Calculated properties

AuInS2 (P4_2/m, tetragonal), +1% (001) biaxial strain, out-of-plane dimension fixed / MGGAC / mean electron mass 1.44 electron masses
In3Ga4P6As (Cm) / LAK / mean electron mass 0.13 electron masses
AuNCO (Cmcm, orthorhombic) / rVV10 / mean electron mass 0.90 electron masses
AgSbF4 (Pmn2_1, orthorhombic) / r2SCAN / mean electron mass 0.60 electron masses
ZnAs2Te (R3m, rhombohedral), +1% (0001) biaxial strain, out-of-plane dimension fixed / r²SCAN+D4 (remark: doubtful) / mean electron mass 0.23 electron masses
CdGa4As4Se (Cm, monoclinic), fixed CdGa4P4Se cell / PBEsol (remark: doubtful: it relaxed to a cell whose proportions differ from the given one's by over 8%) / mean electron mass 0.06 electron masses
Rb2AgBr7 (I4/mmm) / LAK / mean electron mass 0.23 electron masses
Al5As4Sb (Imm2, orthorhombic) / PBEsol / mean electron mass 0.32 electron masses